DFT results

HSE06+D3(BJ)//r2SCAN+rVV10 predicts that a single Mg adatom on monolayer 1T-HfS2 (unreacted with the surface) (remark: the same calculation in r2SCAN+rVV10 missed its lab check; the program warned about an electronic state) has an adatom adsorption energy vs. free atom, sign chosen so that positive means bound of 1.28 eV.

r2SCAN+rVV10 gives a single niobium adatom on the (110) surface of tungsten with half a monolayer of oxygen ordered (2×1) in threefold hollow sites (surface reactions not excluded) (remark: this method missed its lab check; it reacts with the surface, and a lower structure may well be missing) an adatom adsorption energy vs. free atom, sign chosen so that positive means bound of 5.56 eV.